DFT results

Crystal	Symmetry	Case	Functional	Remark	Result
one Cu atom on free-standing monolayer 1H-MoS2 with a 21.8° tilt boundary of pentagons and heptagons, with Mo-Mo bonds	-	-	RPBE on r²SCAN+rVV10 geometries	the same calculation in r2SCAN+rVV10 missed its lab check	E_sheet + E_free atom − E_sheet+atom at the most stable site 2.59 eV; relative energy of the permeation transition state (reference: isolated atom) -1.32 eV; ΔE_min (ref. adatom on pristine sheet) -1.82 eV; transition-state energy for passing through the sheet, relative to an adatom on the pristine sheet -0.54 eV
gas-phase dissociative ionization e⁻ + MoOCl(OEt) → MoOCl + OEt⁺ (rearranged) + 2 e⁻	-	-	ωB97M-V//ωB97X-D3(BJ)	not checked against measurements	thermochemical threshold at 0 K 10.35 eV
substitutional N at the O site in amorphous InGaZnO4	-	O site with initial bond lengths O–Ga = 1.88 and 1.96 Å, O–Zn = 2.08 Å, O–In = 2.28 Å	HSE06 (relaxed in HSE06)	a learned potential made the glass; not checked against measurements, and a related check on crystals missed; the RPA puts such levels lower in energy; one site in one model	transition level (+1/-1) below Ec 0.76 eV
decomposition of adsorbed Co(CO)2 to adsorbed Co(CO) and adsorbed CO on Co/Si-terminated CoSi2(110)	-	-	optB88-vdW//rev-vdW-DF2	this method puts whole depositions too far uphill	ΔrE for separately adsorbed species -1.23 eV
amorphous indium zinc oxide with an atomic In:Zn ratio of 1:1	-	Zn atom (bonded to 4 O; 3.54 Å from the defect) at an O vacancy (charge 0; the missing O was bonded to 2 In and 1 Zn; nearest metals In at 1.7 Å, Zn at 1.7 Å, In at 1.8 Å, Zn at 3.4 Å and Zn at 3.5 Å)	DFT-r2SCAN	not checked against measurements; a learned potential made the glass; with the core hole its sign may differ	initial-state zinc 1s core-electron binding energy minus its mean value in the film without defects -0.20 eV; Zn 1s BE shift (initial state only, same atom, defective minus pristine) -0.01 eV
(Zn, Ti)-codoped w-AlN with Zn on 12.5% and Ti on 12.5% of cation sites	-	unstressed, disorder represented by a single Al36Zn6Ti6N48 quasirandom cell	DFT-PBEsol	the same calculation in r2SCAN+rVV10 missed its lab check	ε∞ perpendicular to c 5.45; extraordinary component of the high-frequency dielectric tensor, E ∥ c 5.92
rutile (titanium(IV) oxide)	-	substitutional K on the Ti site	DFT-HSE06	-	highest stable charge q 1 e; lower limit of the stable charge states -3 e
Si	-	silicon self-interstitial (Si_{i}), charge +1, spin 1/2, about C3v symmetry, nucleus: Si with 4 Si at 2.38 to 2.39 Å, 2.79 Å from the atom with the most spin	r²SCAN on HSE06 geometries	this charge is never the stable one; the isotropic part lacks core polarization	isotropic ²⁹Si hyperfine parameter A_iso -95.2 MHz; ²⁹Si anisotropic HFCC A_aniso (A∥ = A_iso + 2A_aniso) 0.62 MHz
sinoite (Si2N2O)	-	silicon–nitrogen divacancy (V_{Si}–V_{N}), charge 0, spin 1/2, about C1 symmetry, nucleus: O with 2 Si at 1.62 to 1.63 Å, 2.67 Å from the atom with the most spin	DFT-HSE06	-	a_iso(¹⁷O) -5.81 MHz; ¹⁷O anisotropic HFCC A_aniso (A∥ = A_iso + 2A_aniso) -6.38 MHz; ¹⁷O quadrupolar coupling constant CQ -5.17 MHz; ηQ 0.24; N↑ − N↓ in the atom's Voronoi cell 0.034 electrons; local s-channel spin population (PAW-sphere projection) 0.001 electrons
adsorbate-free Rh(111)	-	O atom (in C10H10Co2O4; bonded to C, and to Rh of the surface) of reacted dicobalt hexacarbonyl tert-butylacetylene (split into C10H10Co2O4 (on Rh) and 2 × CO (on Rh)), at a coverage of 1.01/nm²	PBEsol ΔSCF on r²SCAN+rVV10 geometries	not checked against measurements; other products may be lower	core-level O 1s binding-energy shift (relative to O bonded to C in gaseous CCTBA, after adding the adsorbate-free surface's work function) -3.36 eV
the reaction NHNH* → 2 NH* on Ru(10-15)	-	-	harmonic transition-state theory on rev-vdW-DF2	this method missed its lab check on barriers	decadic logarithm of the forward rate coefficient in s⁻¹ at 200 °C 7.2; decadic logarithm of the forward rate coefficient in s⁻¹ at 300 °C 8.3; decadic logarithm of the forward rate coefficient in s⁻¹ at 400 °C 9.1; lg(k_rev/s⁻¹) at 300 °C, site-normalised, unit coverages -5.5; log10 of the probability of reaction per surface impingement from the gas at 300 °C 0.0
cyclo[C(CH)CCHCHCH] on Si-terminated PtSi(011) (axes b < a < c)	-	-	r²SCAN+rVV10//rev-vdW-DF2	the same calculation in rev-vdW-DF2 missed its lab check	formation energy w.r.t. CH4(g) + H2(g) 7.34 eV
amorphous Si3N4 with 4.3×10¹⁴ cm⁻² NH2 and 4.3×10¹⁴ cm⁻² NH	-	reaction [C5H7O2]* + Hf(NEtMe)4 → NEtMe* + [C5H7O2]Hf(NEtMe)3 (Hf(NEtMe)4 = tetrakis(ethylmethylamido)hafnium) at a full inhibitor layer of acetylacetone (enol) (bound by Hacac + NH2* → C5H7O2* + NH3; 3.4 per nm²), less one molecule per cell,, A = 1.16 nm², P = 10 Pa	transition-state theory on rev-vdW-DF2//r²SCAN+rVV10	not checked against measurements; crowded by its periodic images; from a constrained structure, not a true saddle; its edge-sharing tetrahedra may be unusually reactive; one patch of a glass that a learned potential made; the slab has a lower form; with estimated vibrations	log10 k_fwd (k_fwd in s⁻¹, adsorbed reactant) at 250 °C -26.0
CH2 adsorbed on Ir(111)-(2×2)-O with 0.25 ML O in fcc hollows	-	0.98 intact molecules per nm²	r²SCAN+rVV10	partly dissociated, with a bond stretched by over 18%; at best metastable, as a reacted form is lower in r2SCAN+rVV10	q_ads (Bader, net) -0.22 e; work function change upon adsorption -0.37 eV; absolute net spin population of the adsorbate from Hirshfeld analysis 0.00 μB
the gas-phase dissociative ionization e⁻ + Co(OMe) → Co + OCH3⁺ (rearranged) + 2 e⁻	-	-	r²SCAN-D4//ωB97X-D3(BJ)	not checked against measurements; a ground state's spin is unsure	thermochemical threshold at 0 K 10.35 eV
alpha-quartz SiO2	-	carbon replacing oxygen (C_{O}), charge -2, C1 symmetry, local vibrational mode: the only one, in a phonon gap	PBEsol at r²SCAN's lattice	its lab check passed, but had no case like this	wave number within the harmonic approximation 995 cm-1
dissociation of adsorbed CNH to adsorbed CN and H on Sc/Si-terminated ScSi(010) (unit cell with c < a < b)	-	-	r²SCAN+rVV10//rev-vdW-DF2	not checked against measurements; the program warned about an electronic state	ΔrE for separately adsorbed species -0.64 eV
single W adatom on Mo(110) covered by one pseudomorphic Ag layer	-	-	DFT-PBEsol	the same calculation in r2SCAN+rVV10 missed its lab check on metal adatoms; the clean slab's structure differs between functionals; the added element's arrangement is assumed	ΔE_ads from the free atom (negative = exothermic) -3.211 eV
4H-SiC	-	vacancy–germanium defect pair (V_{C}–Ge_{Si}), 4H polytype, charge +1, spin 1/2, on the hexagonal site of Si and the quasi-cubic site of C, about Cs symmetry, nucleus: C with 4 Si at 1.85 to 1.89 Å, 1.85 Å from the atom with the most spin, mean of 2 alike	DFT-HSE06	-	¹³C hyperfine tensor eigenvalue with the smallest absolute value 12.4 MHz; principal ¹³C hyperfine coupling constant of intermediate magnitude 12.5 MHz; A(¹³C) principal value (largest in magnitude) 21.5 MHz; core polarisation term of the ¹³C isotropic HFCC -2.63 MHz
Ruddlesden–Popper (RP) compound Sr5Ti4O13	-	(001) film at +1% biaxial strain, space group Cmc21, the ideal Ruddlesden-Popper cell's axes a ≤ b	PBEsol on r²SCAN+rVV10 geometries	this method missed its lab check; its symmetry isn't settled	electronic dielectric constant along a 5.73; bb component of the electronic dielectric tensor 5.73; optical-frequency dielectric constant for E ∥ c 5.66
NiAl	Pm-3m	Ga migration by the vacancy mechanism, on Al's site, paired with a vacancy of Al	RPBE on r²SCAN geometries	not checked against measurements; an upper bound; activation energies built on it missed their lab check	barrier to long-range 3D migration 1.73 eV; energy of the highest solute–vacancy exchange transition state above the lowest-energy solute–vacancy pair 1.35 eV
gaseous WOF4	-	name: tetrafluorooxotungsten	r²SCAN-D4//ωB97X-D3(BJ)	not checked against measurements	vertical ionisation energy (VIE) 13.57 eV; adiabatic ionization potential 12.54 eV; vertical first electron affinity 1.54 eV; adiabatic EA 2.05 eV; anion vertical electron detachment energy (VEDE) 2.63 eV
Si3Ge (P-4m2) doped with nitrogen to 7.5×10²⁰ cm⁻³ (6.25% of the germanium sites)	-	ordered alloy, periodic array of neutral dopants, at the undoped r2SCAN lattice, site symmetry m, no spin-orbit coupling	TASK on r²SCAN geometries	not checked against measurements; another form is close in energy, and other methods may prefer it	valence-band shift ΔEv relative to the undoped crystal, aligned at the host cores -0.065 eV; Bloch character retained by the valence band edge 87 %; percentage contribution of nitrogen to the valence band maximum (VBM) 2.1 %; valence-band-edge spin splitting ΔEv (minority − majority) -0.024 eV; host-core-aligned shift of the conduction band minimum (CBM) with doping -0.005 eV; spectral weight retained by the conduction band edge 73 %
amorphous In-Ga-Zn oxide (In:Ga:Zn = 1:2:1)	-	Ga atom (bonded to 4 O; 2.47 Å from the defect) at interstitial H (charge -1; as a hydroxyl; nearest metals Zn at 2.3 Å, Zn at 2.4 Å, Ga at 2.5 Å, In at 2.7 Å and In at 3.0 Å)	HSE06 on r²SCAN geometries	such values missed their lab check; a learned potential made the glass; metals trap two of the electrons, and in HSE06 such forms are almost never as stable as charge +1	C_Q(⁷¹Ga) -14.4 MHz
B20 RuSi	-	tellurium replacing silicon (Te_{Si})	r²SCAN with HSE06 band edges	an unsure finite-size correction; spin-orbit coupling matters here, and is left out; a level near a band edge may be too shallow; a charge may not be stable; this method missed its lab check	double donor level (+2/+1) above Ev 0.57 eV; double donor level (+2/+1) below Ec 0.17 eV
Cl atom loss from gaseous WCl3Br to form WCl2Br	-	-	ωB97M-V//ωB97X-D3(BJ)	not checked against measurements	bond dissociation energy (BDE) at 0 K 3.82 eV
nitrogen incorporated in place of oxygen in an amorphous oxide of In, Ga and Zn in the atomic ratio 3:1:2	-	on a threefold-coordinated O site with In neighbors at 2.08, 2.09 and 2.12 Å in the pristine host	DFT-HSE06	a learned potential made the glass; not checked against measurements, and a related check on crystals missed; a single hole may be bound too weakly; one site in one model	effective U of the defect 0.71 eV
amorphous gallium zinc oxide with an atomic Ga:Zn ratio of 2:1	-	O atom (bonded to 2 Ga and 1 Zn; 3.79 Å from the defect) at interstitial H (charge +1; as a hydroxyl; nearest metals Zn at 2.3 Å, Ga at 2.4 Å, Zn at 2.6 Å, Zn at 2.8 Å and Ga at 3.1 Å)	DFT-r2SCAN	not checked against measurements; a learned potential made the glass; without the cell's charged background, about 0.2 eV higher per unit of positive charge; with the core hole its sign may differ	initial-state oxygen 1s core-electron binding energy minus its mean value in the film without defects -0.20 eV; O 1s BE shift (initial state only, same atom, defective minus pristine) 0.29 eV
cubic Mo3Si	Pm-3n	unsupported 0.43-nm-thick nanosheet with (110) faces, made, conduction along [1-10] at 300 K, 5 layers of atoms, each face ending in silicon	PBEsol on rescaled r²SCAN geometries	not checked against measurements	ballistic Landauer conductance per unit width at μ − EF = -0.2 eV 5.60 G₀/nm; ballistic Landauer conductance per unit width at μ − EF = -0.1 eV 4.78 G₀/nm; ballistic Landauer conductance per unit width at μ − EF = +0.1 eV 3.41 G₀/nm; ballistic Landauer conductance per unit width at μ − EF = +0.2 eV 3.68 G₀/nm
isolated slab of 10 cation layers cut parallel to the (010) plane of β-Ga2O3 (space group C2/m)	-	O exchanged for NH on both surfaces at 3 per 69 Å² each, indexed to lattice parameters 12.2, 3.0 and 5.8 Å	r²SCAN+rVV10	not checked against measurements	specific surface energy (mean of both faces, relative to the crystal and free NH3 and H2O at 0 K) 2.1 J/m²; energy relative to the bulk β (C2/m) phase and free NH3 and H2O at 0 K 452.3 meV per cation; energy of reaction of the bare film with NH3 to release H2O, per O replaced by NH (exothermic if negative) 0.454 eV
m-ZrO2	-	silicon–fluorine defect pair (Si_{Zr}–F_{O}), most stable geometry for each charge state	DFT-HSE06	not checked against measurements	lowest eigenvalue of the elastic dipole tensor in charge state +1, with the Fermi level at the VBM (positive for lattice expansion) -10.7 eV; intermediate principal double-force moment of the defect (elastic dipole, positive = expansive), charge +1, Fermi level at the top of the valence band -9.6 eV; maximum principal elastic dipole, charge +1, EF − E_VBM = 0 (positive for expansion) 6.0 eV
SiMe4 adsorbed on a free monolayer of h-BN	-	0.74 intact molecules per nm²	RPBE-D3//r²SCAN+rVV10	not checked against measurements	Ead (negative values indicate attraction to the surface) -0.35 eV